{"formula": "Zr2TiGa2", "sg": "No. 127", "case": "(100) surface plane, 7.0 Å thin film", "xc": "r2SCAN+D3(BJ)-ATM", "net magnetization [Bohr magnetons per atom]": 0.49}